## hydroxylated monoclinic HfO2(-111) surface (2.3 terminal OH/nm², 2.3 bridging OH/nm²), Hf atom (bonded to 4 O, and to 2 O of the surface) of intact adsorbed Hf(OMe)4, coverage 0.76 per nm²
r2SCAN ΔSCF on r2SCAN+rVV10 geometries results
remark: its lab check passed, but had no case like this; its calibration, in a metal, may not carry over; a bond of the surface opens; less sure for a transition metal in a compound
binding energy E_b of the hafnium 4f7/2 level with respect to the vacuum level of the surface without adsorbates (calibrated to one measured line): 21.43 eV

## gaseous (cyclopentadienyl)tris(dimethylamido)hafnium (HfCp(NMe2)3), Hf atom (bonded to 3 N and 5 C), isolated molecule
PBEsol ΔSCF on r2SCAN+rVV10 geometries results
remark: its lab check passed, but lacked some of these elements; its calibration, in a metal, may not carry over; less sure for a transition metal in a compound
binding energy E_b of the hafnium 4f7/2 level with respect to the vacuum level on a scale anchored to one measured peak: 20.17 eV